DFT results

Calculations on tin at the gallium position (next to 8 Ga and 4 Mg) in AlGa<sub>6</sub>Mg (space group P4/mmm, #123) (with 8.33% tin) with r²SCAN-L yield a density of states within about 0.4 eV of the Fermi energy of 0.366 states/eV per atom.